First-principles data

Q: What does DFT-PBEsol give for the band of the N-H stretch of weakly hydrogen-bonded NH2 bonded to Si (one mode per cell) at the reacting site after the step N-HfCl3* + NH3 → N-HfCl2(NH2)* + HCl (earlier: HfCl4 binds at N-H and loses Cl as HCl) on β-Si3N4(0001) with 6.0 NH2 and 6.0 NH per nm² (1.5 nm² cell) (remark: the product may have lower forms)?
A: The mean length of the bonds involved in the stretch is 1.039 Å.

Q: What does r2SCAN+rVV10 give for the band of the O-H stretch of weakly hydrogen-bonded OH bonded to Si (the lower in wavenumber of 2 such; one mode per cell) at the reacting site after the step Hf-O-H* + HfCl4 → Hf-O-HfCl3* + HCl (earlier: HfCl4 binds at O-H and loses Cl as HCl, then H2O replaces the grafted group's Cl with OH, releasing HCl (three times)) on OH-terminated α-cristobalite SiO₂(101) with 4.9 single Si-OH groups per nm² (in-plane cell area of 1.6 nm²) (remark: the product may have lower forms)?
A: The mean length of the bonds involved in the stretch is 0.970 Å, the k∥ (Cartesian, interatomic, along the bond) is 45.3 eV/Å² and the H···Cl hydrogen-bond length is 2.39 Å.

Q: What does r2SCAN+rVV10 give for the band of the antisymmetric C-H stretch of CH3 bonded to Si (6 modes per cell) at the reacting site after the step SiMe3(NMe2) → SiMe3* + NMe2* on bare monoclinic HfO2(-111) (1.3 nm² cell) (remark: the product may have lower forms)?
A: The mean length of the bonds involved in the stretch is 1.094 Å and the k∥ (Cartesian, interatomic, along the bond) is 30.0 eV/Å².

Task: estimate the DFT-PBEsol result for the band of the symmetric B-Cl stretch of Cl bonded to B (mixed with the motion of the slab's own bonds; Si-B stretch of B bonded to two Cl and Si; one mode per cell) at the reacting site after the step Si-H* + BCl3 → Si-BCl2* + HCl on H/Si(100)-(2×1) at 1 ML coverage (one H on each dimerized Si) (in-plane cell area of 1.2 nm²) (remark: the product may have lower forms).
Answer: mean length of the bonds involved in the stretch 1.748 Å

Q: What does rev-vdW-DF2 give for the band of the antisymmetric C-H stretch of CH3 bonded to N (the higher in wavenumber of 2 such; 3 modes per cell) at the reacting site after the step Ge-H* + Hf(NMe2)4 → Ge-Hf(NMe2)3* + HNMe2 on H/Ge(100)-(2×1) at 1 ML coverage (one H on each dimerized Ge) (in-plane cell area of 1.3 nm²) (remark: the product may have lower forms)?
A: The mean length of the bonds involved in the stretch is 1.101 Å.

Q: What does rev-vdW-DF2 give for the band of the O-H stretch of OH bonded to two Al (the higher in wavenumber of 2 such; 2 modes per cell) at the reacting site before the step O-H* + MoOCl4 → O-MoOCl3* + HCl on (0001)-oriented α-Al₂O₃ with a hydroxylated surface (15.3 bridging OH sites/nm²) (in-plane cell area of 1.4 nm²)?
A: The mean length of the bonds involved in the stretch is 0.968 Å.

Task: estimate the DFT-PBEsol result for the band of the Si-Si stretch of SiH3 bonded to Si (mixed with the motion of the slab's own bonds; 2 modes per cell) at the reacting site after the step Si2H6(g) → SiH3* + SiH3* (at the two atoms of one dimer (bare Si and bare Si)) on Si₀.₅Ge₀.₅(001)-2×1:H (termination intact outside the reaction site) (in-plane cell area of 2.5 nm²) (remark: the product may have lower forms).
Answer: mean length of the bonds involved in the stretch 2.337 Å

Task: estimate the rev-vdW-DF2 result for the band of the symmetric N-H stretch of NH2 bonded to Si (2 modes per cell) on amorphous Si₂N₂O with surface NH₂ (1.7 nm⁻²), OH (3.4 nm⁻²) and NH (3.4 nm⁻²) (in-plane cell area of 1.2 nm²) (remark: one small patch, and a learned potential made the glass).
Answer: mean length of the bonds involved in the stretch 1.021 Å

Q: What does r2SCAN+rVV10 give for the band of the Al-N stretch of NH2 bonded to Al (mixed with the rock of NH2 bonded to Al; motion of the slab's own bonds; the higher in wavenumber of 2 such; one mode per cell) at the reacting site before the step N-H* + MoO2Cl2 → N-MoO2Cl* + HCl on (10-10) surface of AlN with one NH₂ group bonded to each outermost aluminum and one hydrogen atom to each outermost nitrogen (in-plane cell area of 0.9 nm²)?
A: The mean length of the bonds involved in the stretch is 1.829 Å, the k∥ (Cartesian, interatomic, along the bond) is 15.4 eV/Å² and the band composition (share of the assigned motion) is 38 %.

Task: estimate the rev-vdW-DF2 result for the band of the antisymmetric C-H stretch of CH3 bonded to C (2 modes per cell) at the reacting site after the step EtSH → SEt* + H* (EtSH dissociates at a bond to H) on bare Co(0001) (0.8 nm² cell) (remark: the product may have lower forms).
Answer: mean length of the bonds involved in the stretch 1.103 Å